At the scalar-relativistic r²SCAN level, an isolated pair of neutral K and Re atoms (lowest electronic state found, relative to the separate atoms) (remark: not checked against measurements; lacks spin-orbit coupling, which matters here) shows an interaction energy at a separation of 2.8 Å of -0.362 eV.
According to r²SCAN+rVV10, Al-substituted m-phase HfO2 (P21/c) with an Al cation fraction of 6.25% and a compensating O-vacancy fraction of 1.56% (in-plane cell vectors of the polar phase's (111) plane scaled by -2% biaxial strain, own orientation of lowest energy, one special quasi-random Hf30Al2O63 cell) (remark: not checked against measurements; the polar phase is strongly distorted; the monoclinic phase is strongly distorted) has an energy above the polar Pca2_1 film of 4.4 meV per formula unit.
At the optB88-vdW//rev-vdW-DF2 level, Ti-covered TiN(100) surface with N/Ti termination (atomic Ti adlayer) (slab cell with a surface area of 1.07 nm²) (remark: not checked against measurements) shows an adlayer formation energy per adsorbate at 0.9/nm², with bulk Ti as the reference state of 2.06 eV, an adlayer formation energy per adsorbate at 11.2/nm², with bulk Ti as the reference state of 0.11 eV and an adlayer formation energy per adsorbate at 14.0/nm², with bulk Ti as the reference state of 0.18 eV.
According to transition-state theory on rev-vdW-DF2//r²SCAN+rVV10, the reaction O-[C4H12NSi]* + MoCl5 → O-MoCl4* + [C4H12NSi]Cl at a full inhibitor layer of bis(dimethylamino)dimethylsilane (bound by SiMe2(NMe2)2 + H* → SiC4H12N* + C2H7N; 1.4 per nm²) on Cu2O(100) with 5.6×10¹⁴ cm⁻² bridging OH (copper native oxide model) (at a gas pressure of 10 Pa, in a 1.43 nm² simulation cell) (remark: not checked against measurements; with estimated vibrations) has a base-10 logarithm of the unimolecular rate constant from the adsorbed state in s⁻¹ at 400 °C of -1.1.
According to ωB97M-V//ωB97X-D3(BJ), the gas-phase dissociation InCl2(AsH3) → InCl2 + AsH3 (remark: not checked against measurements) has a BDE at 0 K of 0.35 eV.
At the PBE0-D3(BJ) level, the gas-phase reaction cyclo[CH(SiH3)CHCHCHCH] → CpH + SiH2 (remark: not checked against measurements) shows a ΔH_rxn at 298 K of 256.4 kJ mol⁻¹ and an entropy of reaction at 298 K and 1 bar of 153 J/(mol K).
At the r²SCAN on r²SCAN+rVV10 geometries level, a surface O atom (bonded to 2 Al, and to Al of the adsorbate; accepting an H bond from O; 0.1 Å above the adsorbate-free surface's top heavy atom) beside the adsorbed product of the step O-AlEt2* + H2O → O-AlEt(OH)* + C2H6 (earlier: AlEt3 monomer binds at O-H and loses Et as C2H6) on hydroxylated α-Al2O3(0001) surface with 15.3 bridging OH groups per nm² (0.73 nm⁻² coverage) (remark: the product may have lower forms) shows a Bader effective charge of oxygen in the ground state of -1.65 e and an O Bader charge (core-hole state, incl. hole charge) of -0.93 e.
According to HSE06-D3(BJ)//r²SCAN+rVV10, the etch step *AlF + HCl(g) → *AlF-Cl + H (on 1 N) (HCl splitting its H-Cl bond) on AlN(10-10) with each surface Al terminated by one F and each surface N by one H (A_cell = 0.93 nm²) (remark: not checked against measurements) has a binding energy of the reactant to the surface (negative if bound) of -0.44 eV and an energy of the product state with respect to the non-interacting reactants of 0.60 eV.
According to r²SCAN-D4//ωB97X-D3(BJ), vapor-phase Mo(NH2)2 splitting into neutral Mo(NH2) and NH2 fragments (remark: not checked against measurements; a structure keeps a stray imaginary mode) has a BDE at 0 K of 3.48 eV.
At the transition-state theory on rev-vdW-DF2//r²SCAN+rVV10 level, WF6 adsorbed on pristine Ru(0001) (in-plane cell area 1.01 nm²) (remark: this method missed its lab check on desorption) shows an Arrhenius activation energy of molecular desorption at 250 °C of 0.53 eV, a log10 k_des (k_des in s⁻¹) for desorption of the intact molecule at 150 °C of 10.6, a log10 k_des (k_des in s⁻¹) for desorption of the intact molecule at 250 °C of 11.8 and a log10 k_des (k_des in s⁻¹) for desorption of the intact molecule at 350 °C of 12.6.
At the DFT (PBEsol) level, polar orthorhombic (Pca21) HfO2 ((111) film at +2% biaxial strain, single domain, axis 1 the long one and 3 along the polarization as counted from fluorite) (remark: not checked against measurements) shows a stiffness tensor element c44 of 85 GPa, a stiffness tensor element c55 of 73 GPa and a stiffness tensor element c66 of 117 GPa.
At the B2GP-PLYP-D3(BJ)//ωB97X-D3(BJ) level, the fragmentation of RhH into rhodium and hydrogen atoms in the vapor phase (remark: not checked against measurements; a ground state's spin is unsure; an atom's spin-orbit lowering may be too small) shows a BDE at 0 K of 2.76 eV.
At the r²SCAN+rVV10 level, the band of the bend of SiH bonded to Si (mixed with the bend of SiH bonded to three Si; one mode per cell) at the reacting site after the step SiH3* → SiH* + H2(g) (at two bonded surface atoms (Si-SiH3 and Si-H)) on otherwise H-saturated Si(110) surface (1.3 nm² per periodic cell) (remark: the product may have lower forms) shows a harmonic wavenumber of 624 cm-1 and a harmonic wavenumber with deuterium substituted for hydrogen of 457 cm-1.
According to rev-vdW-DF2, substitutional Ge on one Al site 5.7 Å below the Al-terminated NiAl(100) surface (remark: this method missed its lab check on pure metals; the clean slab may be magnetic) has a ΔE_sub (Ge from Ge(s), Al to Al(s)) of 1.10 eV.
At the rev-vdW-DF2//r²SCAN+rVV10 level, the reaction OH* + tBuCOOH → O2CtBu* + H2O (tBuCOOH = pivalic acid) on amorphous SiO2 with a methylated surface, used as a model of SiOCH, having 2.8 Si-CH3 and 1.4 OH per square nanometer (in-plane cell area 1.45 nm²) (remark: r2SCAN+rVV10 missed its lab check on barriers; one patch of a glass that a learned potential made; the slab may have a lower form) shows an Ea from the adsorbed state of 1.02 eV and a saddle-point energy relative to the isolated reactants of 0.20 eV.
At the r²SCAN with spin–orbit coupling + Boltzmann transport with a constant relaxation time level, famatinite Cu3SbS4 [I-42m] (DFT-r2SCAN optimised crystal structure) (remark: the same calculation in r2SCAN missed its lab check on Hall coefficients for a constant mean free path; it has a gap, or nearly one, in some functional, so may be no metal; the mean Hall coefficient's sign depends on the scattering that is assumed) shows an ordinary low-field Hall coefficient RH for B ∥ a at 295 K (negative for electrons) of -40.0 ×10⁻¹⁰ m³/C, an ordinary Hall resistivity per unit field ρH/B at 295 K for weak B along c (negative for electron-like conduction) of -75.0 ×10⁻¹⁰ m³/C and a directional mean of the ordinary Hall coefficient for ωcτ ≪ 1 at 295 K (RH < 0 for electrons) of -51.7 ×10⁻¹⁰ m³/C.
At the r²SCAN + a Boltzmann size-effect model level, D022 Ni3V (orientation-averaged, single crystal, diffuse surface scattering (p = 0)) (remark: not checked against measurements; its bulk resistivity comes from a calculation that missed its lab check) shows a resistivity of a 5 nm wide square wire at 295 K of 37.8 uOhm cm, a resistivity of a 10 nm wide square wire at 295 K of 25.4 uOhm cm, a resistivity of a 20 nm wide square wire at 295 K of 19.2 uOhm cm and a resistivity of a 50 nm wide square wire at 295 K of 15.5 uOhm cm.
At the HSE06 on r²SCAN geometries level, an In atom (bonded to 6 O; 3.81 Å from the defect) at an O vacancy holding one H (charge -1; as H on metal; the missing O was bonded to 3 In; nearest metals In at 2.1 Å, In at 2.4 Å, In at 2.5 Å, In at 3.2 Å and In at 3.6 Å) in In2O3 with an amorphous structure (remark: such values missed their lab check, which had only other elements; a learned potential made the glass; it may ionize in a larger cell; metals trap two of the electrons, and in HSE06 such forms are almost never as stable as charge +1; includes a lasting rearrangement of the glass; the sign means little, as η is near 1) shows a ¹¹⁵In nuclear quadrupole coupling constant (C_Q) of -68 MHz.
At the transition-state theory on r²SCAN+rVV10 level, the reaction N-H* + Si2H6 → N-SiH2(SiH3)* + H2 on amorphous Si2N2O functionalized with NH2 at 1.7/nm², OH at 3.4/nm² and NH at 3.4/nm² (at a gas pressure of 10 Pa, in a 1.18 nm² simulation cell) (remark: this method missed its lab check on sticking probabilities; its edge-sharing tetrahedra may be unusually reactive; one patch of a glass that a learned potential made; the slab has a lower form; with estimated vibrations) shows a log10 of the net turnover frequency in s⁻¹ at 150 °C, neglecting competing reactions of -13.7, a log10 of the net turnover frequency in s⁻¹ at 250 °C, neglecting competing reactions of -11.2, a log10 of the net turnover frequency in s⁻¹ at 350 °C, neglecting competing reactions of -9.5 and a log10 of the net turnover frequency in s⁻¹ at 450 °C, neglecting competing reactions of -8.2.
At the HSE06 on r²SCAN geometries level, an O atom (bonded to 1 Ga and 3 Zn; 3.94 Å from the defect) at interstitial H (charge +1; as a hydroxyl; nearest metals Zn at 2.3 Å, Zn at 2.4 Å, Zn at 2.5 Å, Zn at 2.7 Å and Zn at 2.7 Å) in a-GaZnO (Ga:Zn = 1:5) (remark: such values missed their lab check; a learned potential made the glass; includes a lasting rearrangement of the glass) shows a nuclear quadrupole coupling constant C_Q of ¹⁷O of -2.86 MHz.
At the transition-state theory with Eckart tunneling on ωB97M-V//ωB97X-D3(BJ) level, the gas-phase silylation Ta((CH3)3CN)(N(CH3)2)3 + SiH4 → Ta((CH3)3CN)(N(CH3)2)2(SiH3) + HN(CH3)2 (remark: not checked against measurements) shows a log10 of the fraction of collisions leading to reaction at 100 °C (high-pressure limit) of -20.8, a log10 of the fraction of collisions leading to reaction at 200 °C (high-pressure limit) of -17.2, a log10 of the fraction of collisions leading to reaction at 300 °C (high-pressure limit) of -14.7 and a log10 of the fraction of collisions leading to reaction at 400 °C (high-pressure limit) of -13.0.
At the r²SCAN-D4//ωB97X-D3(BJ) level, the gas-phase dissociative electron attachment e⁻ + SnH(NMe2)2 → Sn(NMe2)2 + H⁻ (remark: not checked against measurements) shows a thermochemical threshold Eth(0 K) of 0.62 eV.
At the DFT (r2SCAN) level, an extra Co atom in hydrogenated amorphous silicon carbide (SiC:H) with 42% H (charge +1, mean over cells' lowest sites) (remark: this method missed its lab check; the glass is a bond-switching model) shows a nearest-neighbor distance of Co of 1.58 angstrom.
At the r²SCAN+rVV10 level, a single Ir adatom on 3% biaxially tensile-strained W(110) (remark: this method missed its lab check on metal adatoms) shows an adatom adsorption energy E_ads (gas-phase atom as zero, negative if bound) of -7.904 eV.